Computed values

[r2SCAN+rVV10] (3-aminopropyl)triethoxysilane adsorbed on hydroxylated monoclinic ZrO2(-111), with 4.5 bridging OH per nm², intact molecule, surface coverage 0.75 nm^-2 (remark: a bond of the surface opens): shortest bond from adsorbate N to surface Zr = 2.38 Å, shortest hydrogen bond (O-H···O, from the surface's H to the acceptor) = 1.79 Å, largest change in N-H bond length on adsorption = 0.022 Å, largest change in C-O bond length on adsorption = 0.013 Å